Si-Si cleavage by HF2⁻(aq) in SiGe modeled as the SiH2(OH)-Si(GeH3)3 cluster, 3 further explicit waters, etchant at 1 mol/L, associative path by ωB97M-V/SMD//B3LYP-D4 (remark: this method missed its lab check; the change with temperature is unreliable) -> free energy of activation ΔG_act (80 °C, max. rise from reactants or any prior minimum) 68.0 kJ/mol, log10 of the Eyring rate constant per bond (s⁻¹) at 80 °C and 1 M etchant 2.8
aqueous etch step in which F⁻ breaks the Ge-O bond of Ge(OH)3-OH, 3 further explicit waters, etchant at 1 mol/L, associative path by ωB97M-V/SMD//B3LYP-D4 (remark: this method missed its lab check; the change with temperature is unreliable) -> free energy of activation ΔG_act (80 °C, max. rise from reactants or any prior minimum) 81.6 kJ/mol, log10 of the Eyring rate constant per bond (s⁻¹) at 80 °C and 1 M etchant 0.8
Si–Si cleavage through H3PO4-assisted water attack on SiH2(SiH3)-SiH3 (a molecular model of silicon) in aqueous solution, 3 further explicit waters, etchant at 1 mol/L, direct path with no adduct by ωB97M-V/SMD//B3LYP-D4 (remark: this method missed its lab check; the change with temperature is unreliable) -> free energy of activation ΔG_act (80 °C, max. rise from reactants or any prior minimum) 153.0 kJ/mol, log10 of the Eyring rate constant per bond (s⁻¹) at 80 °C and 1 M etchant -9.8, free energy of activation ΔG_act (160 °C, max. rise from reactants or any prior minimum) 167.8 kJ/mol, log10 of the Eyring rate constant per bond (s⁻¹) at 160 °C and 1 M etchant -7.3
Ge-Si bond breaking by HF(aq) in SiGe modeled as a GeH(SiH3)F-SiH3 cluster, 3 further explicit waters, etchant at 1 mol/L, associative path by ωB97M-V/SMD//B3LYP-D4 (remark: this method missed its lab check; the change with temperature is unreliable; ωB97M-V's barriers for Ge and SiGe are far above those from measured etch rates) -> free energy of activation ΔG_act (80 °C, max. rise from reactants or any prior minimum) 163.5 kJ/mol, log10 of the Eyring rate constant per bond (s⁻¹) at 80 °C and 1 M etchant -11.3
rupture of the silicon–carbon bond of the low-k organosilicate model compound SiF3-CH3 by HF in an aqueous medium, no further explicit waters, etchant at 1 mol/L, direct path with no adduct by ωB97M-V/SMD//B3LYP-D4 (remark: this method missed its lab check; the change with temperature is unreliable) -> free energy of activation ΔG_act (80 °C, max. rise from reactants or any prior minimum) 175.0 kJ/mol, log10 of the Eyring rate constant per bond (s⁻¹) at 80 °C and 1 M etchant -13.0
etch reaction in which HCl in water breaks the Zn-O bond of Zn(OH)(H2O)2-OIn(OH)2(H2O) (a cluster mimicking IGZO, ITO or another oxide of In, Ga, Zn or Sn), 3 further explicit waters, etchant at 1 mol/L, its parts already together, a path on which the metal first binds the new group by ωB97M-V/SMD//B3LYP-D4 (remark: this method missed its lab check; the change with temperature is unreliable; the metal has fewer neighbors than in many solids, so may react far more easily than its film; the metal may hold too few waters; ωB97M-V's barriers on metals are below measured ones; forms with a further bridge, which can be much lower, were left out) -> free energy of activation ΔG_act (80 °C, max. rise from reactants or any prior minimum) 28.1 kJ/mol, common logarithm of the transition-state theory (TST) rate per bond per second with 1 molar pre-associated etchant at 80 °C 8.7
Si–N scission by OH⁻(aq) at Si(OH)2-NH in cyclo-Si(OH)2NH(SiH2NH)3 (Si3N4 cluster model), 3 further explicit waters, etchant at 1 mol/L, associative path by ωB97M-V/SMD//B3LYP-D4 (remark: this method missed its lab check; the change with temperature is unreliable; ωB97M-V's Si-N barriers are far below those from measured etch rates) -> free energy of activation ΔG_act (80 °C, max. rise from reactants or any prior minimum) 69.6 kJ/mol, log10 of the Eyring rate constant per bond (s⁻¹) at 80 °C and 1 M etchant 2.6
the aqueous cleavage of the Si-O bond of SiF3-OSi(CH3)3 (a cluster model of a silylated oxide or low-k film) by HF with H3O⁺, 3 further explicit waters, etchant at 1 mol/L, its parts already together, associative path by ωB97M-V/SMD//B3LYP-D4 (remark: this method missed its lab check; the change with temperature is unreliable) -> free energy of activation ΔG_act (80 °C, max. rise from reactants or any prior minimum) 65.1 kJ/mol, common logarithm of the transition-state theory (TST) rate per bond per second with 1 molar pre-associated etchant at 80 °C 3.2